Crystal; Space group; Theory; Result
Al₄NiRhRu₂; R3̄m, no. 166; revPBE; density of states N(E) averaged over approximately EF ± 0.4 eV 0.222 states/eV per atom
Pb₂SSe; P4/mmm, no. 123; PET-OMat-S (machine-learned potential); cell volume per atom 28.6 Å³ per atom